According to r²SCAN+U, GdCu3Fe4O12 (Im-3, cubic) (at 600 K) has a four-phonon share of heat-carrying phonon scattering in per cent of 12.
At the r²SCAN+rVV10 level, Li2Sn(OH)6·2H2O (P21/c, monoclinic) (at 300 K) shows a four-phonon share of heat-carrying phonon scattering in per cent of 7 and a wave-like tunneling share of κ_L in percent of 6.
According to DFT (r2SCAN), CCTO (calcium copper titanate) (at 600 K) has a four-phonon share of heat-carrying phonon scattering in per cent of 15 and a wave-like tunneling share of κ_L in percent of 37.
According to DFT (r2SCAN), low-cristobalite gallium phosphate (at 300 K) has a four-phonon share of heat-carrying phonon scattering in per cent of 10 and a wave-like tunneling share of κ_L in percent of 4.
At the DFT (r2SCAN) level, CaB4O6F2 (P-1) (at 300 K) shows a four-phonon share of heat-carrying phonon scattering in per cent of 11 and a wave-like tunneling share of κ_L in percent of 16.
According to DFT (r2SCAN), LaCrO4(OH) (P21/c, monoclinic) (at 300 K) has a four-phonon share of heat-carrying phonon scattering in per cent of 13 and a wave-like tunneling share of κ_L in percent of 26.
At the r²SCAN+U level, Sm2Co(SO4)2(TeO3)2 (P-1, triclinic) (at 300 K) shows a four-phonon share of heat-carrying phonon scattering in per cent of 9 and a wave-like tunneling share of κ_L in percent of 11.
According to DFT (r2SCAN), La2(CN2)NCl (Cmmm, orthorhombic) (at 600 K) has a four-phonon share of heat-carrying phonon scattering in per cent of 17 and a wave-like tunneling share of κ_L in percent of 21.
According to DFT (r2SCAN), Ca6Co(CN2)2N3 (P21212, orthorhombic) (at 300 K) has a four-phonon share of heat-carrying phonon scattering in per cent of 6 and a wave-like tunneling share of κ_L in percent of 14.
At the DFT (r2SCAN) level, MgSeO3·2H2O (P21/c, monoclinic) (at 300 K) shows a four-phonon share of heat-carrying phonon scattering in per cent of 6 and a wave-like tunneling share of κ_L in percent of 17.
According to r²SCAN+U, MnH2P2O7 (manganese dihydrogen diphosphate) (C2/c, monoclinic) (at 600 K) has a four-phonon share of heat-carrying phonon scattering in per cent of 16 and a wave-like tunneling share of κ_L in percent of 35.
According to r²SCAN+U, quadruple perovskite DyCu3Fe4O12 (at 300 K) has a four-phonon share of heat-carrying phonon scattering in per cent of 12 and a wave-like tunneling share of κ_L in percent of 19.